Calculated properties

- a-InGaZnO4 (low density, 5.53 g/cc), O atom (bonded to 2 Ga and 1 Zn; 3.86 Å from the defect) at interstitial H (charge -1; as a hydroxyl; nearest metals Zn at 2.6 Å, In at 2.8 Å, Ga at 2.9 Å, Ga at 2.9 Å and In at 3.1 Å): LAK on r2SCAN geometries (remark: such values missed their lab check; a learned potential made the glass; it may ionize in a larger cell; metals trap two of the electrons, and in HSE06 such forms are almost never as stable as charge +1; the sign means little, as η is near 1) ¹⁷O QCC (C_Q) -5.23 MHz
- the product complex of the gas-phase protolysis ScCp3 + HCl → ScCp2Cl + CpH, singlet: ωB97X-D3(BJ) H–C separation for the bond created by the reaction 1.10 angstrom, MBO(H–C) for the bond formed during the reaction 0.90
- an isolated pair of neutral He and Lu atoms, lowest electronic state found, relative to the separate atoms: scalar-relativistic CCSD(T) (remark: not checked against measurements) pair interaction energy at an interatomic distance of 0.8 Å 51.90 eV, pair interaction energy at an interatomic distance of 0.9 Å 34.23 eV, pair interaction energy at an interatomic distance of 1 Å 22.97 eV, pair interaction energy at an interatomic distance of 1.1 Å 15.46 eV, pair interaction energy at an interatomic distance of 1.2 Å 10.37 eV, pair interaction energy at an interatomic distance of 1.3 Å 6.925 eV
- the reaction Co(CH2CCH2)(CO)2* → Co(CO)2* + CH2CCH2* on Co(0001): harmonic transition-state theory on rev-vdW-DF2 (remark: this method missed its lab check on barriers) log10 of the forward rate coefficient in s⁻¹ at 200 °C 9.1, log10 of the forward rate coefficient in s⁻¹ at 300 °C 9.8, log10 of the forward rate coefficient in s⁻¹ at 400 °C 10.3
- conversion of AlF* + H* to Al* + HF* over the rhodium (111) surface: optB88-vdW//rev-vdW-DF2 (remark: this method puts whole depositions too far uphill) ΔE_rxn (species adsorbed separately) 2.35 eV
- 6L WS2 (AbA/BcB/CaC/AbA/BcB/CaC), stacking sequence read from the bottom up, capital letters denote anions: optB86b-vdW (remark: not checked against measurements) calculated band gap 1.01 eV
- Si nitride Si-N bond cleavage by H2PO4⁻ (SiF3-N(SiH3)2 cluster, aqueous phase), with 3 extra explicit solvent waters and 1 molar etchant, a second alternative (associative) to the lowest-lying pathway found: LC-ωPBE-D3(BJ)/SMD//B3LYP-D4 (remark: this method missed its lab check; ωB97M-V's Si-N barriers are far below those from measured etch rates) overall free-energy barrier ΔG‡ (25 °C, largest climb from the reactants or any earlier minimum) 46.5 kJ/mol
- isolated system of one neutral sodium atom and one neutral gallium atom, energy: CM frame, scattering: classical, potential: repulsive part, state: lowest found: scalar-relativistic CCSD(T) (remark: not checked against measurements) momentum-transfer cross section at 100 eV 2.82 Å², momentum-transfer cross section at 300 eV 1.68 Å², momentum-transfer cross section at 1000 eV 0.796 Å², momentum-transfer cross section at 3000 eV 0.363 Å²
- clean Si(001)-(2×1) surface with one P substituted just below the reaction site, reaction GeH4(g) → GeH3* + H* (dissociative adsorption) at the two atoms of one dimer (bare Si and bare Si), lateral cell area of 2.36 nm²: r2SCAN+rVV10 (remark: not checked against measurements) adsorption energy before reaction (negative if bound) -0.42 eV, reaction energy relative to the separated reactants -2.47 eV
- polar orthorhombic (Pca21) ZrO2 with Sc on 12.5% of the cation sites and Nb on 12.5% of the cation sites, stress-free, one quasi-random Zr24Sc4Nb4O64 cell: hybrid DFT (HSE06) (remark: not checked against measurements) mean electronic dielectric constant 4.78
- pristine (111) facet of Ir, ordered monolayer of the thiol C12H26S (R-SH → RS* + ½ H2, R = dodecyl), surface density 3.93 molecules per nm², 1 in each cell: r2SCAN+rVV10 on rev-vdW-DF2 geometries (remark: not checked against measurements; a thicker slab probably binds a little more strongly) energy of reaction per attached molecule starting from the unfunctionalised substrate and the gas (negative if downhill) -2.89 eV
- free-standing (100) slab of antipolar orthorhombic (Pbca) Hf0.5Zr0.5O2 with 6 cation layers, indexing cell: 10.0 × 5.2 × 5.1 Å, cation order: alternating Hf/Zr planes, surface cell: 1×2, adsorbates: none: r2SCAN+rVV10 (remark: not checked against measurements; the k-mesh can miss a band edge) average bulk-based EA of the two surfaces 3.36 eV
- reaction of the HF2⁻ anion with Si(OH)3–OSiF3 (model compound for SiO2) that cleaves the Si–O linkage in water, 1 M etchant, 3 more waters treated explicitly, associative channel: ωB97M-V/SMD//B3LYP-D4 (remark: this method missed its lab check) ΔE‡_elec(gas) contribution to ΔG‡ (25 °C) -139.0 kJ/mol, implicit solvation contribution to the free energy barrier at 25 °C 93.3 kJ/mol, ZPE contribution to ΔG‡ at 25 °C 12.6 kJ/mol, thermal enthalpy contribution to the Gibbs free energy of activation at 25 °C -3.7 kJ/mol, entropic contribution (−TΔS‡) to the Gibbs free energy of activation at 25 °C 64.4 kJ/mol
- diamond cubic Si [Fd-3m], vanadium (V, which isn't a vacancy) on Si's site, charge -1, spin 1, about Td symmetry, nucleus: Si with 3 Si at 2.34 Å and 1 V at 2.45 Å, 2.45 Å from the atom with the most spin, mean of 4 alike: hybrid DFT (HSE06) (remark: the isotropic part lacks core polarization) ²⁹Si HFC Axx (principal value of smallest magnitude) 47.8 MHz, middle principal silicon-29 HFC value by magnitude 47.8 MHz, silicon-29 hyperfine interaction along the principal axis of strongest coupling 55.8 MHz
- clean (110) surface of tungsten, reaction C6H13S* + H2O → HexSH + OH* at a full inhibitor layer of hexanethiol (bound by HexSH → C6H13S* + ½ H2; 6.1 per nm²), supercell area 1.48 nm², p_gas = 10 Pa: transition-state theory on rev-vdW-DF2//r2SCAN+rVV10 (remark: r2SCAN+rVV10 missed its lab check on layers' densities and losses; a higher saddle may lie on the way; an unconfirmed saddle; includes a rearrangement of the surface; the loss may only thin the layer; the reference surface relaxed to a lower form; the saddle may be that of another motion; with estimated vibrations) log10 of the net rate per site in s⁻¹ at 150 °C, ignoring competing reactions -16.6, log10 of the net rate per site in s⁻¹ at 250 °C, ignoring competing reactions -12.0, log10 of the net rate per site in s⁻¹ at 350 °C, ignoring competing reactions -8.8, log10 of the net rate per site in s⁻¹ at 450 °C, ignoring competing reactions -6.6
- aqueous GeH(GeH3)2–H + H2O reaction (Ge–H cleavage, germanium cluster model), no further explicit waters, etchant at 1 mol/L, direct path with no adduct: ωB97M-V/SMD//B3LYP-D4 (remark: this method missed its lab check) relative electronic energy of the pre-reactive complex (separated reactants set to zero) -11.3 kJ/mol, electronic energy of the transition state relative to the separated reactants (Ge-O forms, Ge-H breaks and H transfer) 192.9 kJ/mol, electronic energy ΔE of the product complex referenced to the free reactants 12.6 kJ/mol
- pristine ruthenium (0001) substrate, N atom (bonded to 2 C and Si, and to Ru of the surface) of intact adsorbed SiMe3(NMe2), areal coverage of 0.99 per square nanometer: RPBE ΔSCF on r2SCAN+rVV10 geometries (remark: not checked against measurements) N 1s core-level shift vs. N bound to 2 C and Si in gas-phase DMATMS after adding the work function of the adsorbate-free surface 0.53 eV
- bare Cu(111), reaction Hf(NMe2)4 → Hf(NMe2)3* + NMe2* (Hf(NMe2)4 = tetrakis(dimethylamido)hafnium) at a full inhibitor layer of hexanethiol (bound by HexSH → C6H13S* + ½ H2; 6.1 per nm²), less one molecule per cell,, 1.48 nm² cell: r2SCAN+rVV10 (remark: not checked against measurements; a surface atom is drawn up, over an unknown barrier; from a constrained structure, not a true saddle; its electronic state is in doubt) ETS relative to the separated reactants 3.93 eV, ΔE‡ (from the adsorbed state) 4.50 eV
- gaseous trimethyl(methylcyclopentadienyl)platinum (Pt(MeCp)Me3), C atom (bonded to H, 2 C and Pt; C-C 1.43 Å, C-Pt 2.33 Å; one of 2 alike), isolated molecule: r2SCAN ΔSCF on r2SCAN+rVV10 geometries (remark: its lab check passed, but lacked some of these elements) C 1s photoelectron peak position on a vacuum-referenced binding-energy scale calibrated with one experimental line 289.97 eV, carbon 1s core-electron binding energy shift (ΔCEBE) from C bonded to 4 H in gaseous CH4 -0.87 eV, C 1s binding-energy shift excluding final-state relaxation, relative to C coordinated to 4 H in gaseous CH4 0.98 eV, C 1s final-state shift (screening part only) vs. C bonded to 4 H in CH4(g) -1.85 eV
- (101)-oriented α-cristobalite SiO2 with a single-silanol surface concentration of 4.9 × 10¹⁴ cm⁻², O atom (in C5H13OSi; bonded to C and Si; accepting 2 H bonds from O) of the adsorbed product of the step O-SiMe2(NMe2)* + iPrOH → O-SiMe2(OiPr)* + HNMe2 (earlier: SiMe2(NMe2)2 binds at O-H and loses NMe2 as HNMe2), areal coverage of 0.61 per square nanometer: r2SCAN+rVV10 (remark: the product may have lower forms) O–C bond length 1.46 angstrom, O–Si bond length 1.68 angstrom, shortest H-bond length H···A (accepted from O) 1.79 angstrom, height above the topmost non-hydrogen atom of the adsorbate-free surface 1.3 angstrom
- a-InGaZnO (In:Ga:Zn = 2:1:1), In atom (bonded to 5 O; 2.94 Å from the defect) at interstitial H (charge -1; as H on metal; nearest metals In at 1.8 Å, Zn at 2.0 Å, In at 2.8 Å, In at 2.9 Å and Ga at 2.9 Å): LAK on r2SCAN geometries (remark: such values missed their lab check, which had only other elements; a learned potential made the glass; usually not the lowest form at this charge; the sign means little, as η is near 1) nuclear quadrupole interaction constant C_Q(¹¹⁵In) -196 MHz
- wurtzite-structure Al0.75Sc0.25N containing 8.33 at.% zinc and 8.33 at.% hafnium relative to total cations, zero external stress, random alloy modelled by one Al28Sc12Hf4Zn4N48 SQS: DFT (r2SCAN) (remark: not checked against measurements) lattice parameter a 3.286 angstrom, cell length c 5.034 angstrom
- gaseous GeMe3(tBu)⁺, doublet, cation of: (tert-butyl)trimethylgermane: ωB97X-D3(BJ) length of the shortest bond between central Ge and ligand C 1.926 angstrom, max. central atom-ligand distance d(Ge-C) 2.351 angstrom, smallest C–Ge–C valence angle 102 degrees, largest angle subtended at Ge by two C atoms 116 degrees
- SiH2N(CH3)2* ⟶ SiHN(CH3)2* + H* at the Ni-terminated (100) facet of δ-phase Ni2Si (lattice constants b < a < c): r2SCAN+rVV10//rev-vdW-DF2 (remark: the same calculation in rev-vdW-DF2 missed its lab check) activation energy (Ea) relative to the adsorbed reactant state 0.31 eV
- Lu3TlC [Pm-3m], r2SCAN structure: HSE06 + Boltzmann transport with a constant mean free path (remark: the same calculation in r2SCAN missed its lab check; its Fermi surface is small, so slight doping could change this greatly) ordinary Hall coefficient R0 in the weak-field limit at 295 K (negative for electron-like carriers) -172 ×10⁻¹⁰ m³/C
- AlN in the flat-layer P6_3/mmc-type hexagonal structure (planarity imposed), 33.3% of cation sites occupied by Sc, in-plane cell vectors of the wurtzite phase's (0001) plane scaled by 0% biaxial strain, one special quasi-random Al32Sc16N48 cell: HSE06 on r2SCAN+rVV10 geometries (remark: not checked against measurements) total energy relative to the wurtzite-structure film 227.4 meV per formula unit
- 4H-silicon carbide, substitutional B on the C site paired with a missing C atom, most stable geometry for each charge state: DFT (r2SCAN) (remark: not checked against measurements) ε(-/0) − Ev 1.73 eV, pressure coefficient of the energy separation from the VBM up to the (0/-1) level -4 meV/GPa, d(EC − ET)/dp, 0/-1 level 7 meV/GPa
- Fe-doped 2H-WSe2 monolayer (free-standing) with Fe replacing W and a neighbouring adsorbed H atom: hybrid DFT (HSE06) (remark: the same atoms are lower as another defect; not checked against measurements) complex binding energy (energy cost of separating the pair) for neutral pair from neutral constituents 1.44 eV
- H2O adsorption on GaN(0001) with F coverage of three quarters relative to the top Ga atoms, molecular adsorption, coverage 0.95 nm⁻²: rev-vdW-DF2//r2SCAN+rVV10 (remark: not checked against measurements; the slab has an unscreened polarization field; a bond of the surface opens) binding energy to the surface (negative if bound) -1.67 eV
- reaction SiN(CH3)2* → N(CH3)2* + Si* on Si-terminated C49-TiSi2(021) (axes a < c < b): r2SCAN+rVV10//rev-vdW-DF2 (remark: the same calculation in rev-vdW-DF2 missed its lab check) activation energy (Ea) relative to the adsorbed reactant state 0.79 eV
- interstitial H in amorphous Ga-Zn-O with an Ga/Zn atomic ratio of 2/1, realization no. 3 of the 168-atom cell, electron chemical potential at the CBM, atomic reference ½H2: HSE06 (relaxed in HSE06) (remark: a learned potential made the glass; the activation energy is too high, to judge by measurements) sum of the lowest formation energy and the long-range migration barrier, charge +1 0.95 eV
- fluorinated monoclinic HfO2(-111) surface (18.3 F/nm²), surface Hf atom (bonded to 4 F and 4 O; 2.2 Å below the adsorbate-free surface's top heavy atom) beside intact adsorbed hexafluoroacetylacetone (enol), areal coverage of 0.76 per square nanometer: r2SCAN ΔSCF on r2SCAN+rVV10 geometries (remark: its lab check passed, but had no case like this; the surface is metastable, as it has a lower form; its calibration, in a metal, may not carry over; a bond of the surface opens; less sure for a transition metal in a compound) Hf 4f7/2 binding energy (referenced to the vacuum level of the adsorbate-free surface, calibrated to one measured line) 24.91 eV